First-principles data

Calculations on threefold-coordinated F next to Si in HfO2 at Δμ(O) = −3 eV with VASP (HSE06 single points, Freysoldt) yield a depth of the first electron of 0.872 eV, an optical depth of the first electron of 2.93 eV and a binding energy of 0.433 eV.